Calculated properties

Q: What does PET-OMat-S+D3(BJ) (machine-learned potential) give for the neutral Se vacancy (V(Se)) in Cd2Zn2S3Se (P3m1, trigonal) (32-atom cell, chemical potentials of the pure elements)?
A: The formation energy is 3.7 eV.

Q: What does PBE give for a neutral Al vacancy (site 1 of 2) in GaAl2N3 (R3) (48-atom cell, from the pure elements)?
A: The formation energy is 9.0 eV.

Task: estimate the MACE-MPA-0 (machine-learned potential) result for a neutral Sn antisite on the Pt site (Sn(Pt)) in SnPtTe4 (P2/m, monoclinic) (24-atom cell, chemical potentials of the pure elements) (remark: doubtful: it includes the strain energy of another functional's geometry).
Answer: formation energy 1.4 eV

Task: estimate the PET-MAD-S 1.6+D3(BJ) (machine-learned potential) result for the neutral As vacancy (V(As)) (site 2 of 7) in In6AlAs7 (P1, triclinic) (28-atom cell, chemical potentials of the pure elements).
Answer: formation energy 2.6 eV